{"compound": "CaO2PbS2Zn2", "space_group": "No. 156", "method": "r²SCAN+rVV10", "remark": "doubtful", "reciprocal of the direction-averaged inverse hole effective mass [mₑ]": 0.663}
{"compound": "CoNbSe2", "space_group": "No. 115", "system": "+1.2% biaxial strain in the (001) plane", "method": "vdW-DF-cx", "total magnetic moment per atom [Bohr magnetons per atom]": 0.09}
{"compound": "AsB2Ga4N4P", "space_group": "No. 8", "method": "DFT-PBEsol", "computed smallest direct gap [eV]": 0.938}
{"compound": "Pb2S2SeZn", "space_group": "No. 36", "method": "GW (G0W0@r²SCAN)", "computed smallest direct gap [eV]": 2.124}
{"compound": "Na3NbO8", "space_group": "I-42m", "method": "DFT-HSE06", "remark": "doubtful", "reciprocal of the direction-averaged inverse hole effective mass [mₑ]": 6.128}
{"compound": "ordered Cd0.4Hg0.6S0.4Se0.6", "space_group": "No. 8", "system": "-1.2% biaxial strain in the (100) plane", "method": "DFT-HSE06", "computed smallest direct gap [eV]": 0.625}
{"compound": "AlGaInSb3", "space_group": "No. 1", "system": "Cm order", "method": "MVS", "remark": "doubtful: the cells may differ in a second way, such as a distortion that only some of them made, so their differences needn't come from the stated change", "D(E) averaged from about 0.4 eV below to about 0.4 eV above EF [states/eV per atom]": 0.390}
{"compound": "C10H6As4O4", "space_group": "No. 69", "method": "r²SCAN+D3(BJ)", "remark": "doubtful", "volume [Å^3/atom]": 14.7}
{"compound": "AuF6Ta", "space_group": "No. 132", "method": "PET-MAD-S 1.6 (machine-learned potential)", "volume [Å^3/atom]": 14.8}
{"compound": "Cu3MnSe2Te2", "space_group": "No. 35", "method": "DFT-r2SCAN", "computed energy band gap [eV]": 0.00}
{"compound": "ordered Zn2Sn0.5Si0.5O4", "space_group": "No. 156", "method": "SevenNet-l3i5+D3(BJ) (machine-learned potential)", "lowest q = 0 optical phonon frequency ν_opt (minus sign if imaginary) [cm-1]": -68.03}
{"compound": "AsGa4In3P6", "space_group": "No. 8", "system": "-2.25% biaxial strain in the (100) plane", "method": "DFT-r2SCAN", "reciprocal of the direction-averaged inverse hole effective mass [mₑ]": 0.208, "strain energy [meV per atom]": 11.82, "average in-plane normal stress (+ tensile, − compressive) [GPa]": -3.713}
{"compound": "V3WTi2C6", "space_group": "P-3m1", "method": "DFT-HSE06", "D(E) averaged from about 0.4 eV below to about 0.4 eV above EF [states/eV per atom]": 0.321}
{"compound": "CsFeH6MgRb", "space_group": "No. 156", "method": "rSCAN", "remark": "doubtful", "CBM effective mass [mₑ]": 1.92}
{"compound": "Sr2RhFeGe2", "space_group": "P-4m2", "method": "GAM", "volume [Å^3/atom]": 24.6}
{"compound": "Be6CdHgSe8", "space_group": "F-43m", "method": "DFT-PBEsol", "elastic tensor component C44 [GPa]": 41.55, "median of the optical transition energies [eV]": 5.678, "Hill-averaged Poisson ratio": 0.294, "longitudinal acoustic velocity (polycrystalline average) [km s⁻¹]": 4.690, "transverse sound velocity vt of the polycrystalline aggregate [km s⁻¹]": 2.534, "Debye temperature derived from elastic moduli [K]": 312.3}